Computed values

PBEsol on rescaled r2SCAN geometries run on MoSi2 [I4/mmm], free-standing (110) slab, 0.68 nm thick,, 3 layers of atoms, upper face decorated with ordered hydrogen adatoms at an areal density of 5.6 nm⁻² finished: density of states at the Fermi level (per atom of the conductor) = 0.409 states/(eV atom)
PBE0-D3(BJ)//ωB97X-D3(BJ) run on gas-phase dissociative electron attachment e⁻ + ZrEt4 → ZrEt3 + C2H5⁻ (remark: not checked against measurements) finished: thermochemical threshold energy at 0 K = 3.22 eV